Calculated properties

[r²SCAN+rVV10//rev-vdW-DF2] Al(CH3)3 adsorbed on Al-terminated Al3Ti(110) precovered with 6.4 I per nm², 1.4 nm² cell (remark: the same calculation in rev-vdW-DF2 missed its lab check on clean surfaces; the layer has a lower arrangement that the search missed): adsorption energy (negative if bound) = -0.57 eV
[RPBE-D3//r²SCAN+rVV10] dicobalt hexacarbonyl tert-butylacetylene adsorbed on fluorinated rutile SnO2(110), with 4.7 terminal F and 4.7 bridging F per nm², coverage 0.78 per nm², intact (remark: not checked against measurements; the gap nearly closes, so it's sensitive to the cell and method; depends on the slab's thickness): adsorption energy (negative if bound) = -1.26 eV
[r²SCAN+rVV10//rev-vdW-DF2] CH3F on the Si/Ti-terminated C54 TiSi2(131) surface (a < b < c setting) (remark: the same calculation in rev-vdW-DF2 missed its lab check): adsorption energy (negative if bound) = -0.92 eV, formation energy (against CH4(g), HF(g) and H2(g)) = 0.28 eV
[RPBE-D3//r²SCAN+rVV10] HCOOH on the fluorinated rutile TiO2(110) surface carrying 5.2 terminal and 5.2 bridging F atoms per nm², coverage 0.87 per nm², intact (remark: not checked against measurements; depends on the slab's thickness; the surface is metastable, as it has a lower form): adsorption energy (negative if bound) = 0.01 eV
[rev-vdW-DF2] atomic N adsorbed on Cu(100), with half a layer of Cl in fourfold hollows (c(2×2)), coverage 0.99 per nm² (remark: not checked against measurements): adsorption energy (negative if bound) = -3.32 eV, adsorption energy (against half a free N2 molecule) = 1.84 eV
[r²SCAN+rVV10//rev-vdW-DF2] Cu(iPr-amd) adsorbed on Al-terminated θ-CuAl2(001) precovered with 5.5 C2H5 per nm², 1.83 nm² cell, iPr-amd: N,N'-diisopropylacetamidinate (remark: the same calculation in rev-vdW-DF2 missed its lab check on clean surfaces; the surface itself rearranges; the layer rearranges into a higher form than its reference, and a lower one may exist; an adsorbed state may be short-lived): adsorption energy (negative if bound) = -2.90 eV, change in adsorption energy from the clean surface (positive if weaker) = 1.78 eV
[optB88-vdW//rev-vdW-DF2] SiH2I2 adsorbed on the Si-terminated NiSi2(111) surface precovered with 15.6 Si atoms/nm², 1.15 nm² cell (remark: the same calculation in rev-vdW-DF2 missed its lab check on clean surfaces): adsorption energy (negative if bound) = -0.58 eV, change in adsorption energy from the clean surface (positive if weaker) = 0.06 eV
[r²SCAN+rVV10] OH adsorbed on bare Ni(100), coverage 1.04 per nm², intact (remark: this method missed its lab check): adsorption energy (negative if bound) = -4.05 eV
[rev-vdW-DF2] SiH2Cl2 adsorbed on Ni-terminated δ-Ni2Si(100) (axes b < a < c) precovered with 22.9 Ni per nm², 1.05 nm² cell (remark: this method missed its lab check on clean surfaces; an adsorbed state may be short-lived; it may split as it lands): adsorption energy (negative if bound) = -0.97 eV
[optB88-vdW//rev-vdW-DF2] Si2H6 adsorbed on the (211) face of rhodium with an existing adlayer of 1.7 acac/nm², 1.78 nm² cell, acac: acetylacetonate (remark: the same calculation in rev-vdW-DF2 missed its lab check on clean surfaces; it may split as it lands): adsorption energy (negative if bound) = -0.46 eV
[optB88-vdW//rev-vdW-DF2] SiCl4 adsorbed on Si-terminated PtSi(011) (axes b < a < c) precovered with 10.1 Pt per nm², 1.58 nm² cell (remark: the same calculation in rev-vdW-DF2 missed its lab check on clean surfaces): adsorption energy (negative if bound) = -0.74 eV
[HSE06-D3//r²SCAN+rVV10] C2H4 on the 2×1 reconstructed Si(100) surface terminated by one F per dimer atom, coverage 0.85 per nm², intact (remark: not checked against measurements; at best metastable, as a reacted form is lower in r2SCAN+rVV10): adsorption energy (negative if bound) = -0.21 eV